Computed values

With r2SCAN, we obtain for an O atom (bonded to 2 In and 1 Ga; 2.94 Å from the defect) at an O vacancy (charge +2; the missing O was bonded to 2 Ga and 1 Zn; nearest metals Zn at 1.7 Å, Ga at 2.6 Å, Ga at 2.8 Å, Ga at 3.6 Å and Ga at 3.7 Å) in a-InGaZnO₄ at a low density of 5.24 g/cm³ (remark: such values missed their lab check; a learned potential made the glass; includes a lasting rearrangement of the glass) a ¹⁷O quadrupolar coupling constant C_Q of 3.37 MHz and a η (EFG) of 0.81.